Computed values

Formula & Space group & Case & Method & Result \\
\hline
(012) Ga$_{3}$OCl$_{5}$ surface & P2$_{1}$/c, no. 14 & - & r²SCAN+rVV10 & surface energy 0.1 J/m2 \\
(103) NaAlBiSb$_{3}$ surface & Pnma, no. 62 & - & r²SCAN+rVV10 & surface energy 0.6 J/m2 \\
Cu$_{2}$InO$_{4}$ & R$\bar{3}$m, no. 166 & double counting: following, bands: r2scan, kelvin: 600 & r²SCAN+DMFT at 600 K & resistivity's change with a tenth of the assumed scattering rate 72 % \\
AlGe$_{2}$Si$_{2}$As & Pmn2$_{1}$, no. 31 & - & HSE06 hybrid DFT & calculated band gap 1.2 eV \\
P2-sodium cobalt oxide & - & - & r²SCAN+U & net moment 0.0 μB/atom \\
(010) Ag$_{2}$CuTaS$_{4}$ surface & Pmn2$_{1}$, no. 31 & - & r²SCAN+rVV10 & surface energy 0.3 J/m2 \\
Au$_{2}$GaSb & P$\bar{6}$m2, no. 187 & - & r2SCAN meta-GGA & net moment 0.0 μB/atom \\
YNi$_{2}$CuZn$_{2}$ & Cmmm, no. 65 & - & DFT (PBEsol) & energy of formation -0.4 eV/atom \\
Ca$_{2}$PbS$_{3}$ & P$\bar{3}$m1, no. 164 & - & r²SCAN+rVV10 & mean electron mass 0.56 m_e \\
VO(BO$_{3}$) & P3, no. 143 & - & r²SCAN+U & net moment 0.0 μB/atom \\
HfZr$_{2}$C$_{2}$ & P$\bar{3}$m1, no. 164 & - & r²SCAN, from the Fermi surface & mean plasma frequency 3.06 eV \\
(21$\bar{3}$0) w-indium(III) nitride surface & - & - & r2SCAN meta-GGA & surface energy 1.5 J/m2 \\